Simulation summary

- Pt(111) under 3% of biaxial compression: r²SCAN+rVV10 (remark: the program warned about an electronic state) vacuum work function 5.86 eV
- Ru [P63/mmc], (10-11) surface, unreconstructed, terrace ending in a close pair of planes: r²SCAN+rVV10 on rescaled PBEsol geometries (remark: not checked against measurements) vacuum work function 5.04 eV [observed: Ru (hcp, P63/mmc): work function 4.71 eV (298 K)]
- Cu [Fm3̄m, No. 225], (7 5 1̄)-oriented surface, non-reconstructed, misoriented from the (110) plane: RPBE on rescaled PBEsol geometries (remark: not checked against measurements) vacuum work function 4.16 eV
- WAl₅(101̄1) [P6₃22, No. 182], outer planes as cut: Al/Al/Al/Al at depths of 0.0/0.3/0.7/1.0 Å: rev-vdW-DF2 (remark: not checked against measurements) vacuum work function 4.34 eV
- Rh₂Si(102) [Pnma, No. 62], outer planes as cut: Si/Rh/Rh/Rh at depths of 0.0/0.2/0.7/1.1 Å, axes: 5.5 × 3.9 × 7.4 Å: optB88-vdW//rev-vdW-DF2 (remark: not checked against measurements) vacuum work function 5.10 eV
- VSi2 [P6222], (20-21) surface, outer planes as cut: VSi2/Si/VSi/VSi2 at depths of 0.0/0.6/0.7/1.3 Å: r²SCAN+rVV10//rev-vdW-DF2 (remark: not checked against measurements) vacuum work function 4.25 eV [observed: VSi2 (P6222): work function 3.2 eV (298 K)]
- PdAl(210) [P2₁3, No. 198], outer planes as cut: Pd/Al/Al/Pd at depths of 0.0/0.1/0.2/0.3 Å: RPBE//rev-vdW-DF2 (remark: not checked against measurements) vacuum work function 4.22 eV
- WSi₂, (3 3 2̄)-oriented surface, C11b structure, unreconstructed, vicinal to (110), third lowest-energy edge termination in PBEsol at midway chemical potentials, whose least coordinated atom is W with 5 neighbours, with 1 fewer Si atom per period than the crystal and its terraces would have: DFT (PBEsol) (remark: not checked against measurements) vacuum work function 4.11 eV
- TiN(111), with a full layer of O in the places of the next N: r²SCAN+rVV10 (remark: an idealized termination) vacuum work function 5.64 eV
- Pd2Si [P-62m], (10-10) surface, outer planes as cut: Pd/Si/Pd/Pd at depths of 0.0/0.4/0.7/1.9 Å: rev-vdW-DF2 (remark: not checked against measurements) vacuum work function 4.86 eV [observed: Pd2Si (P-62m): work function 5.1 eV]
- NiSi(201) [Pnma, No. 62], outer planes as cut: Si/Si/Ni/Si at depths of 0.0/0.3/0.6/0.8 Å, axes: 5.2 × 3.4 × 5.6 Å: rev-vdW-DF2 (remark: not checked against measurements) vacuum work function 4.94 eV [observed: NiSi (Pnma): work function 4.84 eV]
- PtSi [Pnma], (101) surface, outer planes as cut: Pt/Pt/Pt2/Si at depths of 0.0/0.1/1.6/1.8 Å, axes: 5.7 × 3.6 × 6.0 Å: optB88-vdW//rev-vdW-DF2 (remark: not checked against measurements) vacuum work function 4.85 eV [observed: PtSi (Pnma): work function 5.4 eV (approximate mid-value of reported values)]
- Si-alloyed Mo(110), with a top-layer Si fraction of 0.25: RPBE (remark: the added element's arrangement is assumed) vacuum work function 4.28 eV
- NiSi₂(311) [Fm3̄m, No. 225], outer planes as cut: Ni/Si/Si/Ni at depths of 0.0/0.4/1.2/1.6 Å: RPBE//rev-vdW-DF2 (remark: not checked against measurements) vacuum work function 4.26 eV [observed: NiSi2 (Fm-3m): work function 5.03 eV]
- ZrAl₃(001) [I4/mmm, No. 139], outer planes as cut: Al/Zr/Al2/Zr at depths of 0.0/0.1/2.2/4.2 Å, axes: 4.0 × 4.0 × 17.3 Å: optB88-vdW//rev-vdW-DF2 (remark: not checked against measurements) vacuum work function 4.26 eV [observed: ZrAl3 (phase not stated): work function 3.31 eV (1400 K, approximate)]
- ScSi(130) [Cmcm, No. 63], outer planes as cut: Sc/Sc/Si/Si at depths of 0.0/0.4/0.8/2.1 Å, axes: 4.0 × 9.9 × 3.7 Å: r²SCAN+rVV10//rev-vdW-DF2 (remark: not checked against measurements) vacuum work function 3.31 eV
- NbAl3 [I4/mmm], (001) surface, outer planes as cut: Al2/AlNb/Al2/AlNb at depths of 0.0/2.2/4.3/6.5 Å, axes: 3.8 × 3.8 × 8.6 Å: r²SCAN+rVV10//rev-vdW-DF2 (remark: not checked against measurements) vacuum work function 4.33 eV
- CoSi2 [Fm-3m], (221) surface, outer planes as cut: Co/Si2/Co/Si2 at depths of 0.0/0.4/0.9/1.3 Å: r²SCAN+rVV10//rev-vdW-DF2 (remark: not checked against measurements) vacuum work function 4.72 eV [observed: CoSi2 (Fm-3m): work function 4.4 eV]
- In-alloyed Ta(110), with a top-layer In fraction of 0.25: DFT (PBEsol) (remark: the added element's arrangement is assumed) vacuum work function 4.52 eV
- ZrSi₂(021) [Cmcm, No. 63], outer planes as cut: Si/Si/Zr/Zr at depths of 0.0/0.4/1.0/1.3 Å, axes: 3.7 × 14.8 × 3.7 Å: optB88-vdW//rev-vdW-DF2 (remark: not checked against measurements) vacuum work function 4.93 eV [observed: ZrSi2 (Cmcm): work function 3.95 eV]
- Al₃Sc(112), L12 structure, unreconstructed, vicinal to (111), lowest-energy edge termination in PBEsol at midway chemical potentials, whose least coordinated atom is Sc with 7 neighbours, with 0.33 more Sc atoms per period than the crystal and its terraces would have: RPBE on rescaled PBEsol geometries (remark: not checked against measurements) vacuum work function 3.73 eV
- Rh(401) [Fm3̄m, No. 225], non-reconstructed, misoriented from the (100) plane: r²SCAN+rVV10 on rescaled PBEsol geometries (remark: not checked against measurements) vacuum work function 4.88 eV [observed: Rh (Fm-3m): work function 4.65 eV (mean of literature values, surface cleanliness less certain)]
- 1/4 ML S on Ir(111): r²SCAN+rVV10 (remark: the added element's arrangement is assumed) vacuum work function 5.20 eV
- HfSi [Pnma], (011) surface, outer planes as cut: Hf2/Hf2/Si2/Si2 at depths of 0.0/0.8/1.6/2.2 Å, axes: 6.9 × 3.8 × 5.2 Å: r²SCAN+rVV10//rev-vdW-DF2 (remark: not checked against measurements) vacuum work function 4.01 eV